Computed values

At the LDA level, InAl2NAs2 (I-4m2) (remark: doubtful: it includes the strain energy of another functional's geometry) shows a formation energy per atom of -0.44 eV atom⁻¹. According to rev-vdW-DF2, Be2Cd3Se5 (R3m) has a formation energy per atom of -0.56 eV atom⁻¹. According to mBEEF, Mo2IrRh (Pmm2) (remark: doubtful: it includes the strain energy of another functional's geometry) has a formation energy per atom of -0.29 eV atom⁻¹. According to r2SCAN, CdTa3B8 (P6/mmm) has a formation energy per atom of -0.42 eV atom⁻¹. According to rSCAN, RuSn4P4 (P1) (remark: doubtful: it includes the strain energy of another functional's geometry) has a formation energy per atom of -0.17 eV atom⁻¹. According to PET-OMat-S (machine-learned potential), WPt3S8 (P-3m1) (remark: doubtful: it includes the strain energy of another functional's geometry) has a formation energy per atom of -0.37 eV atom⁻¹. According to optB88-vdW, CaBr2Cl2 (P-1) has a formation energy per atom of -1.68 eV atom⁻¹. According to r2SCAN, Sr4AsP11 (P1) has a formation energy per atom of -0.74 eV atom⁻¹. At the SevenNet-l3i5 (machine-learned potential) level, K2AuLiS2 (C2/m) shows a formation energy per atom of -0.95 eV atom⁻¹. At the HSE06 level, AgLaSn (I4/mmm) (remark: doubtful: it includes the strain energy of another functional's geometry) shows a formation energy per atom of -0.57 eV atom⁻¹. At the SCAN level, VRh3 (Pm-3m) shows a formation energy per atom of -0.45 eV atom⁻¹. According to r2SCAN-L, BeMg2CdTe4 (Cm) has a formation energy per atom of -0.70 eV atom⁻¹.